Simulation summary

Compound  System  Theory  Remark  Result
sublimation Cu4(hmds)4(s) → Cu4(hmds)4(g)  molecular crystal, space group P2/c, 2 formula units per primitive cell  r2SCAN+rVV10//rev-vdW-DF2  the same calculation in rev-vdW-DF2 missed its lab check on differences between like compounds  static sublimation energy without vibrational contributions 187.3 kJ/mol; estimated sublimation enthalpy ΔH$_{sub}$ at 298 K (static ΔE$_{sub}$ − 2RT) 182.4 kJ/mol
amorphous indium gallium zinc oxide with an atomic ratio of In:Ga:Zn = 3:1:1  Ga atom (neighbours O at 1.86, 1.90, 1.97 and 2.03 Å; H at 1.67 Å; nearest metal Zn at 2.94 Å; 1.67 Å from the defect) at an O vacancy holding two H (charge +2; as one H on metal and a hydroxyl; the missing O was bonded to 3 In and 1 Ga; nearest metals Ga at 1.7 Å, In at 2.3 Å, In at 2.6 Å, In at 2.9 Å and In at 3.3 Å)  HSE06 ΔSCF on r2SCAN geometries  not checked against measurements; a learned potential made the glass; without the cell's charged background, about 0.2 eV higher per unit of positive charge  Ga 2p core-level binding energy shift relative to the Ga average in the defect-free film 0.16 eV